Simulation summary

Q: What does LAK on r2SCAN geometries give for a Ga atom (neighbours O at 1.79, 1.82 and 1.84 Å; nearest metal Ga at 2.90 Å; 2.04 Å from the defect) at an O vacancy (charge +1; the missing O was bonded to 2 Ga and 1 Zn; nearest metals Ga at 1.6 Å, Ga at 2.0 Å, Zn at 2.3 Å, Zn at 3.5 Å and Ga at 3.6 Å) in a-In–Ga–Zn–O with cation ratio In:Ga:Zn = 1:1:2 (remark: a learned potential made the glass; this form is never the stable one in HSE06)?
A: The s-orbital spin population in the atom's PAW sphere is 0.007 electrons, the p-projected spin density integrated over the atomic PAW sphere is 0.028 electrons and the d contribution to the atomic spin moment inside the PAW sphere is 0.013 electrons.